DFT results

Mg6B2N (space group P-6m2), spin-orbit: if heavy by linear response in r²SCAN -> electron-phonon coupling strength 0.57